Si: the Si(001) surface with 2 Ge and 3 H added, structure aca6f6; PBEsol; energy referenced to the starting point: -0.15 eV